DFT results

Crystal, Space group, Theory, Result
PuRb3Br6, "P21/c, monoclinic", r2SCAN+U, modulus of the Pu atomic spin moment with SO coupling 4.64 Bohr magnetons; total m_s (with SOC) 4.85 μB per formula unit
FeAcPoO6, "P-31c, trigonal", r2SCAN+U, modulus of the Fe atomic spin moment with SO coupling 4.02 Bohr magnetons
Np2NaK3O6, "C2/c, monoclinic", r2SCAN+U, modulus of the Np atomic spin moment with SO coupling 2.50 Bohr magnetons; total m_s (with SOC) 5.72 μB per formula unit
Pt2MgCuO6, "Cmmm, orthorhombic", r2SCAN+U, modulus of the Cu atomic spin moment with SO coupling 0.60 Bohr magnetons
Ba4Mn3HfO12, R-3m, r2SCAN+U, modulus of the Mn atomic spin moment with SO coupling 2.56 Bohr magnetons
Pu3RhNa4S8, "R-3m, rhombohedral", r²SCAN, modulus of the Rh atomic spin moment with SO coupling 0.27 Bohr magnetons; modulus of the Pu atomic spin moment with SO coupling 4.47 Bohr magnetons; total m_s (with SOC) 14.54 μB per formula unit
RuPuB2, "Pnma, orthorhombic", r²SCAN, modulus of the Pu atomic spin moment with SO coupling 3.95 Bohr magnetons; modulus of the Ru atomic spin moment with SO coupling 0.22 Bohr magnetons; total m_s (with SOC) 4.07 μB per formula unit
NpScLi2Se4, "P2/m, monoclinic", r²SCAN, modulus of the Np atomic spin moment with SO coupling 3.51 Bohr magnetons; total m_s (with SOC) 3.88 μB per formula unit